DFT results

1. BaCaGe (space group Pnma, no. 62): r²SCAN+rVV10 crystal density 4.22 g/cm³, energy relative to competing phases -36 meV per atom, energy of cohesion 3.57 eV/atom
2. KTlPb (space group P6<sub>3</sub>/mmc, no. 194): DFT-HSE06 crystal density 6.03 g/cm³